Simulation summary

| Compound | System | Functional | Remark | log10 of the reaction rate per bond in 1/s from the Eyring equation at 80 °C with 1 M etchant |
|---|---|---|---|---|
| the aqueous cleavage of the Si-N bond of SiF3-N(SiH3)2 (a cluster model of silicon nitride) by HF | 6 further explicit waters, etchant at 1 mol/L, associative path | r2SCAN-D4/SMD//B3LYP-D4 | this method missed its lab check; the change with temperature is unreliable; ωB97M-V's Si-N barriers are far below those from measured etch rates | 7.5 |